## amorphous InGaZnO4 of low density (5.53 g/cm³), 14 O atoms (those within 4 Å of the defect) at an O vacancy with one H 2.2 Å away (charge -1; as H on metal; the missing O was bonded to 2 In and 1 Ga; the metals nearest to the vacant site are In at 1.4 Å, In at 1.9 Å, Ga at 2.9 Å, Zn at 3.0 Å and Ga at 3.1 Å)
r2SCAN results
remark: not checked against measurements; a learned potential made the glass; it may ionize in a larger cell; metals trap two of the electrons, and in HSE06 such forms are almost never as stable as charge +1; without the cell's charged background, about 0.2 eV higher per unit of positive charge
mean O 1s binding energy shift in the initial-state approximation, relative to the same atoms without the defect: -0.22 eV

## a-InZnO (In:Zn = 1:3), 10 non-hydroxyl O atoms (those within 4 Å of the defect) at interstitial H (charge -1; as a hydroxyl; nearest metals In at 2.6 Å, Zn at 2.7 Å, In at 2.7 Å, Zn at 2.9 Å and Zn at 2.9 Å)
r2SCAN results
remark: not checked against measurements; a learned potential made the glass; it may ionize in a larger cell; metals trap two of the electrons, and in HSE06 such forms are almost never as stable as charge +1; includes a lasting rearrangement of the glass; without the cell's charged background, about 0.2 eV higher per unit of positive charge
mean O 1s binding energy shift in the initial-state approximation, relative to the same atoms without the defect: -0.04 eV